DFT results

| Compound | Case | Method | Remark | Shortest bond length O-Hf [Å] | Longest bond length O-Hf [Å] | Bond length O-Mg (to the adsorbate) [Å] |
|---|---|---|---|---|---|---|
| bare m-HfO2(-111) surface | surface O atom (bonded to 3 Hf, and to Mg of the adsorbate; 0.6 Å below the adsorbate-free surface's top heavy atom; one of 2 alike) beside intact adsorbed MgCp2, coverage 0.76 per nm² | r2SCAN+rVV10 | partly dissociated, with a bond stretched by over 18% | 2.14 | 2.34 | 2.13 |